Simulation summary

orthorhombic C₁₀Ti in Cmmm / DFT (r2SCAN) / computed band gap: 0.00 eV
hexagonal C₂Cr₂PTa in P6₃/mmc / DFT (r2SCAN) / V/N: 11.2 A^3/atom